First-principles data

Cr2 Lu1 O8 Y1 (F222) by r2SCAN+U -> effective density of states in the valence band at 300 K 3.5e+20 per cm³, energy separation to the next valence band of the same spin 0.00 eV, splitting between the highest spin-up and highest spin-down valence states 2.09 eV